First-principles data

* tetragonal CaGeN2 (001) covered by hexagonal Zr (0001): r²SCAN+rVV10 shortest distance across 2.04 Å, interface dipole 1.43 eV
* monoclinic ZnSiO3 (100) covered by tetragonal MgF2 (101): r²SCAN+rVV10 shortest distance across 1.95 Å
* tetragonal Ga2AsP (001) [zincblende (100)] covered by cubic Cu (100): r²SCAN+rVV10 shortest distance across 2.35 Å, interface dipole 0.133 eV
* I4/mmm In(101) on Pnma ScAlO3(110): r²SCAN+rVV10 shortest distance across 2.21 Å, interface dipole 0.758 eV
* Pm-3m TbHg(100) on I-4 ZnGa2S4(100): r²SCAN+rVV10 shortest distance across 2.64 Å, interface dipole -1.87 eV
* Pm-3m HoMg(100) on Cmcm Ta3N5(110): r²SCAN+rVV10 shortest distance across 2.19 Å, interface dipole -1.04 eV
* tetragonal Cu2CdGeSe4 (001) covered by hexagonal NbAu2 (11-20): r²SCAN+rVV10 shortest distance across 2.50 Å, interface dipole 0.236 eV
* tetragonal CuInS2 (110) covered by cubic Ag (110): r²SCAN+rVV10 shortest distance across 2.53 Å, interface dipole -0.790 eV
* cubic Si (100) covered by tetragonal Si3Ge (110) [diamond structure (100)], fit 2: r²SCAN+rVV10 shortest distance across 2.26 Å
* tetragonal YPO4 (100) covered by hexagonal Nb2GaC (10-10): r²SCAN+rVV10 shortest distance across 2.11 Å, interface dipole 0.437 eV
* hexagonal MoS2 (0001) covered by tetragonal WSi2 (101): r²SCAN+rVV10 shortest distance across 2.78 Å, interface dipole -0.0123 eV
* tetragonal PrOCl (001) covered by cubic Pb (100): r²SCAN+rVV10 shortest distance across 3.48 Å, interface dipole 0.0765 eV
* Im-3m Cs(110) on P63/m LaBr3(10-10): r²SCAN+rVV10 shortest distance across 3.44 Å, interface dipole -1.66 eV
* orthorhombic TaVO5 (100) covered by cubic ScSe (100): r²SCAN+rVV10 shortest distance across 1.94 Å, interface dipole -2.66 eV
* P21/m MoTe2(001) on P42/nmc ZrO2(101): r²SCAN+rVV10 shortest distance across 3.19 Å, interface dipole -0.507 eV
* orthorhombic Si2CN4 (100) covered by hexagonal ScB2 (10-11): r²SCAN+rVV10 shortest distance across 1.66 Å, interface dipole -1.04 eV
* orthorhombic Cu2MgSiS4 (010) covered by hexagonal TiB2 (10-12): r²SCAN+rVV10 shortest distance across 2.10 Å, interface dipole -0.683 eV
* hexagonal Al5C3N (0001) covered by orthorhombic TiGe2 (010): r²SCAN+rVV10 shortest distance across 2.11 Å, interface dipole 1.05 eV
* monoclinic BiVO4 (010) covered by orthorhombic Ni2Si (100): r²SCAN+rVV10 shortest distance across 1.85 Å, interface dipole -0.578 eV
* Ccce AuSn4(001) on Fd-3m C(111): r²SCAN+rVV10 shortest distance across 2.26 Å
* P63/mmc Mg(0001) on Pn-3m SiC2N4(100), fit 3: r²SCAN+rVV10 shortest distance across 2.12 Å
* monoclinic Al2O3 (100) covered by tetragonal MnAl (001): r²SCAN+rVV10 shortest distance across 2.16 Å, interface dipole 1.04 eV
* orthorhombic RuAs2 (101) covered by hexagonal Pm (0001), fit 2: r²SCAN+rVV10 shortest distance across 2.84 Å, interface dipole -1.48 eV
* hexagonal SrIn2P2 (0001) covered by W (110) [Im-3m]: r²SCAN+rVV10 shortest distance across 2.74 Å, interface dipole 0.377 eV